DFT results

| Formula | Symmetry | Case | Theory | Result |
|---|---|---|---|---|
| cubic TaW$_{3}$ | Fm$\bar{3}$m, cubic | - | r2SCAN+rVV10 | incompressibility 299 GPa |
| cubic Sc$_{2}$CoRu | Fm$\bar{3}$m, cubic | - | r²SCAN | volumetric mass density 6.49 g/cm3; signed distance to the hull of all other phases (positive above) 24 meV per atom; crystal binding energy relative to isolated atoms 5.20 eV per atom; N(E$_{F}$) 0.70 per eV per atom |
| orthorhombic Pd$_{13}$Be$_{11}$Zn$_{2}$ | Cmmm, orthorhombic | - | GGA-PBEsol | volume per atom 11.4 Å^3/atom |
| hexagonal CsLaAu$_{2}$Sb$_{2}$ (0001) | P6$_{3}$/mmc, hexagonal | another cut | r²SCAN | γ$_{surf}$ 0.57 J/m2 |